First-principles data

formula  symmetry  system  functional  remark  relaxed cleavage energy (sum over both faces) [J/m2]
Cu  Fm-3m  cleavage through a sheet of interstitial H in the (111) plane, 4.52 H per nm² or 1 per 4 primitive cells of the plane, neutral cell, cut between atomic planes 2.06 Å apart  r²SCAN  not checked against measurements  2.57